compound & space group & case & theory & remark & defect formation enthalpy ΔH$_f$ [eV] \\
\hline
Ag1 Al1 & P2$_1$/m & O$_{\mathrm{i}}^{×}$ center, 32-atom cell, Ag-rich & r2SCAN meta-GGA & - & -3.19 \\
Cs3 Rb1 Te2 & P$\bar{4}$m2 & V$_{\mathrm{Cs}}^{×}$ center (site 2 of 3), 24-atom cell, from the pure elements & AM05 & doubtful: it includes the strain energy of another functional's geometry & 2.37 \\
Ag4 La1 Zn8 & C2/m & V$_{\mathrm{Ag}}^{×}$ center (site 1 of 2), 26-atom cell, from the pure elements & r2SCAN meta-GGA & - & 0.70 \\
BaCaGa2Si2 & P63/mmc & neutral Si-on-Ga antisite, 36-atom cell, from the pure elements & r2SCAN+SOC & - & 0.43 \\
Ge3 La3 Pd1 & Imm2 & V$_{\mathrm{La}}^{×}$ center (next to 5 Ge and 2 Pd), 35-atom cell, from the pure elements & DFT (PBEsol) & - & 3.16 \\
Rh2AsBi & P21/c & neutral As-on-Bi antisite, 32-atom cell, from the pure elements & rev-vdW-DF2 & doubtful: it includes the strain energy of another functional's geometry & -0.47 \\
Hg3 Mg1 Te6 Zn2 & P3m1 & Hg$_{\mathrm{i}}^{×}$ center, 36-atom cell, from the pure elements & DFT (PBEsol) & - & 1.27 \\
ZrCu5Al7 & C2 & neutral Cu vacancy (next to 7 Al and 3 Cu), 26-atom cell, from the pure elements & r2SCAN meta-GGA & - & 1.07 \\
La2RhSi3 & P6/mmm & neutral Rh vacancy, 24-atom cell, from the pure elements & r2SCAN meta-GGA & - & 2.24 \\
Ga1 Ru1 Y1 & P$\bar{6}$m2 & V$_{\mathrm{Ga}}^{×}$ center, 36-atom cell, from the pure elements & DFT (PBEsol) & - & 1.93 \\
Au4 Cr1 Pd4 & I4/mmm & Cr$_{\mathrm{Au}}^{×}$ center, 27-atom cell, from the pure elements & MACE-MPA-0 (machine-learned potential) & not the ground state & 0.42 \\
Mg15Sc & P-6m2 & neutral H interstitial, 48-atom cell, Sc-rich & DFT-LDA & doubtful: it includes the strain energy of another functional's geometry & -0.52 \\